## BaZnAs2O7 (P21/c), n-type conduction
HSE06 with spin–orbit coupling results
thermoelectric power (TEP) at 900 K with doping of 1e+18 per cubic centimetre: -532 μV K⁻¹
thermoelectric power (TEP) at 900 K with doping of 1e+19 per cubic centimetre: -335 μV K⁻¹
thermoelectric power (TEP) at 900 K with doping of 1e+20 per cubic centimetre: -153 μV K⁻¹

## NaHoS2 (R-3m), holes
r2SCAN with spin–orbit coupling results
thermoelectric power (TEP) at 900 K with doping of 1e+18 per cubic centimetre: 758 μV K⁻¹
thermoelectric power (TEP) at 900 K with doping of 1e+19 per cubic centimetre: 560 μV K⁻¹
thermoelectric power (TEP) at 900 K with doping of 1e+20 per cubic centimetre: 365 μV K⁻¹
thermoelectric power (TEP) at 900 K with doping of 1e+21 per cubic centimetre: 186 μV K⁻¹

## CdCN2 (R-3m), holes
r2SCAN with spin–orbit coupling results
thermoelectric power (TEP) at 900 K with doping of 1e+18 per cubic centimetre: 816 μV K⁻¹
thermoelectric power (TEP) at 900 K with doping of 1e+19 per cubic centimetre: 617 μV K⁻¹
thermoelectric power (TEP) at 900 K with doping of 1e+20 per cubic centimetre: 419 μV K⁻¹
thermoelectric power (TEP) at 900 K with doping of 1e+21 per cubic centimetre: 221 μV K⁻¹

## SrSnS2 (Cm), n-type conduction
r2SCAN with spin–orbit coupling results
remark: The undoped crystal's own electrons and holes change the coefficient by 10 μV/K or more up to 10¹⁸ per cm³ at 900 K, and the second set's often at heavier doping and lower temperature too. Those values hang on the gap, and on giving electrons and holes the same relaxation time. r2SCAN usually makes a gap too narrow. HSE06 gives these bands a gap of 0.82 eV
thermoelectric power (TEP) at 900 K with doping of 1e+18 per cubic centimetre: -310 μV K⁻¹
thermoelectric power (TEP) at 900 K with doping of 1e+19 per cubic centimetre: -337 μV K⁻¹
thermoelectric power (TEP) at 900 K with doping of 1e+20 per cubic centimetre: -163 μV K⁻¹

## ScSnNbO6 (P42nm), p-type carriers
HSE06 with spin–orbit coupling results
thermoelectric power (TEP) at 900 K with doping of 1e+18 per cubic centimetre: 710 μV K⁻¹
thermoelectric power (TEP) at 900 K with doping of 1e+19 per cubic centimetre: 512 μV K⁻¹
thermoelectric power (TEP) at 900 K with doping of 1e+20 per cubic centimetre: 315 μV K⁻¹
thermoelectric power (TEP) at 900 K with doping of 1e+21 per cubic centimetre: 136 μV K⁻¹

## sodium yttrium sulfide (R-3m), p-type carriers
r2SCAN with spin–orbit coupling results
thermoelectric power (TEP) at 900 K with doping of 1e+18 per cubic centimetre: 777 μV K⁻¹
thermoelectric power (TEP) at 900 K with doping of 1e+19 per cubic centimetre: 579 μV K⁻¹
thermoelectric power (TEP) at 900 K with doping of 1e+20 per cubic centimetre: 382 μV K⁻¹
thermoelectric power (TEP) at 900 K with doping of 1e+21 per cubic centimetre: 194 μV K⁻¹

## La2Ti3O9 (C2/m), p-type carriers
r2SCAN with spin–orbit coupling results
thermoelectric power (TEP) at 900 K with doping of 1e+18 per cubic centimetre: 822 μV K⁻¹
thermoelectric power (TEP) at 900 K with doping of 1e+19 per cubic centimetre: 624 μV K⁻¹
thermoelectric power (TEP) at 900 K with doping of 1e+20 per cubic centimetre: 426 μV K⁻¹
thermoelectric power (TEP) at 900 K with doping of 1e+21 per cubic centimetre: 229 μV K⁻¹

## GeSb2Se4 (R3m), p-type carriers
HSE06 with spin–orbit coupling results
thermoelectric power (TEP) at 900 K with doping of 1e+18 per cubic centimetre: 7 μV K⁻¹
thermoelectric power (TEP) at 900 K with doping of 1e+19 per cubic centimetre: 50 μV K⁻¹
thermoelectric power (TEP) at 900 K with doping of 1e+20 per cubic centimetre: 162 μV K⁻¹
thermoelectric power (TEP) at 900 K with doping of 1e+21 per cubic centimetre: 67 μV K⁻¹

## Sr2Cu2ZnO2S2 (I4/mmm), holes
HSE06 with spin–orbit coupling results
thermoelectric power (TEP) at 900 K with doping of 1e+18 per cubic centimetre: 704 μV K⁻¹
thermoelectric power (TEP) at 900 K with doping of 1e+19 per cubic centimetre: 507 μV K⁻¹
thermoelectric power (TEP) at 900 K with doping of 1e+20 per cubic centimetre: 314 μV K⁻¹
thermoelectric power (TEP) at 900 K with doping of 1e+21 per cubic centimetre: 147 μV K⁻¹

## Ba2ZnS3 (Pnma), n-type conduction
HSE06 with spin–orbit coupling results
thermoelectric power (TEP) at 900 K with doping of 1e+18 per cubic centimetre: -583 μV K⁻¹
thermoelectric power (TEP) at 900 K with doping of 1e+19 per cubic centimetre: -386 μV K⁻¹
thermoelectric power (TEP) at 900 K with doping of 1e+20 per cubic centimetre: -197 μV K⁻¹
thermoelectric power (TEP) at 900 K with doping of 1e+21 per cubic centimetre: -69 μV K⁻¹

## Hg3AsS4Cl (P63mc), n-type conduction
r2SCAN with spin–orbit coupling results
thermoelectric power (TEP) at 900 K with doping of 1e+18 per cubic centimetre: -557 μV K⁻¹
thermoelectric power (TEP) at 900 K with doping of 1e+19 per cubic centimetre: -359 μV K⁻¹
thermoelectric power (TEP) at 900 K with doping of 1e+20 per cubic centimetre: -170 μV K⁻¹
thermoelectric power (TEP) at 900 K with doping of 1e+21 per cubic centimetre: -48 μV K⁻¹

## stannous sulfate (P-1), p-type carriers
r2SCAN with spin–orbit coupling results
thermoelectric power (TEP) at 900 K with doping of 1e+18 per cubic centimetre: 662 μV K⁻¹
thermoelectric power (TEP) at 900 K with doping of 1e+19 per cubic centimetre: 464 μV K⁻¹
thermoelectric power (TEP) at 900 K with doping of 1e+20 per cubic centimetre: 270 μV K⁻¹
thermoelectric power (TEP) at 900 K with doping of 1e+21 per cubic centimetre: 103 μV K⁻¹

## AgPN2 (I-42d), p-type carriers
HSE06 with spin–orbit coupling results
thermoelectric power (TEP) at 900 K with doping of 1e+18 per cubic centimetre: 823 μV K⁻¹
thermoelectric power (TEP) at 900 K with doping of 1e+19 per cubic centimetre: 624 μV K⁻¹
thermoelectric power (TEP) at 900 K with doping of 1e+20 per cubic centimetre: 428 μV K⁻¹
thermoelectric power (TEP) at 900 K with doping of 1e+21 per cubic centimetre: 240 μV K⁻¹

## ordered ZnSe0.75S0.25 (P-43m), n-type conduction
r2SCAN with spin–orbit coupling results
thermoelectric power (TEP) at 900 K with doping of 1e+18 per cubic centimetre: -394 μV K⁻¹
thermoelectric power (TEP) at 900 K with doping of 1e+19 per cubic centimetre: -206 μV K⁻¹
thermoelectric power (TEP) at 900 K with doping of 1e+20 per cubic centimetre: -72 μV K⁻¹

## Na8SnSi6O18 (R-3m), p-type carriers
HSE06 with spin–orbit coupling results
remark: The holes are so heavy that they may hop rather than move in bands, which the calculation assumes
thermoelectric power (TEP) at 900 K with doping of 1e+18 per cubic centimetre: 879 μV K⁻¹
thermoelectric power (TEP) at 900 K with doping of 1e+19 per cubic centimetre: 681 μV K⁻¹
thermoelectric power (TEP) at 900 K with doping of 1e+20 per cubic centimetre: 482 μV K⁻¹
thermoelectric power (TEP) at 900 K with doping of 1e+21 per cubic centimetre: 283 μV K⁻¹

## cadmium(II) oxide (P63mc), n-type conduction
r2SCAN with spin–orbit coupling results
remark: The undoped crystal's own electrons and holes change the coefficient by 10 μV/K or more up to 10¹⁸ per cm³ at 300 K, up to 10¹⁹ at 600 K and up to 10¹⁹ at 900 K, and the second set's often at heavier doping and lower temperature too. Those values hang on the gap, and on giving electrons and holes the same relaxation time. r2SCAN usually makes a gap too narrow. HSE06 gives these bands a gap of 1.03 eV
thermoelectric power (TEP) at 900 K with doping of 1e+18 per cubic centimetre: -95 μV K⁻¹
thermoelectric power (TEP) at 900 K with doping of 1e+19 per cubic centimetre: -101 μV K⁻¹